Computed values

r2SCAN+rVV10 run on CaPbTi2O5S in Amm2 (remark: doubtful: the cell and its end members may not have kept one structure) finished: energy of mixing from Pb2Ti2O5S and Ca2Ti2O5S in the Amm2 structure = 17.96 meV/atom